Task: estimate the r2SCAN+rVV10 result for rhombohedral Rb$_3$Sc$_3$HfSe$_8$ in R$\bar{3}$m (calculated at 600 K).
Answer: cubic-to-harmonic force ratio in percent at classical thermal displacements 27, % of heat-carrying phonon scattering from 4ph processes 11 and off-diagonal contribution to lattice thermal conductivity in percent 21

Q: What does r2SCAN+rVV10 give for Hg3CdTe4 in Pmn21 (remark: may be too low, without LO-TO splitting)?
A: The max. phonon frequency is 154 cm^-1.

Q: What does HSE06 + spin-orbit coupling give for orthorhombic Ba$_2$MgP$_2$ in Ibam?
A: The n$_i$(600 K) is 1.4e+14 per cm³ and the n$_i$(900 K) is 2.2e+16 per cm³.

Q: What does r2SCAN give for Cu3PS4 in I-42m?
A: The max. phonon frequency is 491 cm^-1, the frequency of the uppermost LO branch as q → 0 is 489 cm^-1, the average phonon frequency ⟨ω⟩ is 228 cm^-1, the first-moment Debye temperature is 438 K, the maximum phonon gap is 86 cm^-1 and the zero-point energy correction is 42.5 meV/atom.

Task: estimate the r2SCAN result for orthorhombic Y$_2$HfS$_5$ in Pnma.
Answer: mass-specific isochoric heat capacity at 298 K 0.352 J/(g K)

Q: What does r2SCAN+U give for rhombohedral Mg$_2$FeAsO$_6$ in R3 (calculated at 600 K)?
A: The κ$_L$,a is 5.8 W/mK, the lattice thermal conductivity along [010] is 5.8 W/mK and the κ$_{lat}$ (c axis) is 5.4 W/mK.

Q: What does HSE06 + spin-orbit coupling give for hole-type charge carriers in tetragonal BeCdSn$_2$P$_4$ in I$\bar{4}$?
A: The maximum power factor divided by relaxation time at 300 K is 11 ×10¹⁰ W/(m K² s), the maximum power factor divided by relaxation time at 600 K is 38 ×10¹⁰ W/(m K² s) and the maximum power factor divided by relaxation time at 900 K is 72 ×10¹⁰ W/(m K² s).

Task: estimate the r2SCAN result for hexagonal CaAl$_2$O$_4$ in P6$_3$ (calculated at 300 K).
Answer: cubic-to-harmonic force ratio in percent at classical thermal displacements 14, % of heat-carrying phonon scattering from 4ph processes 13 and off-diagonal contribution to lattice thermal conductivity in percent 33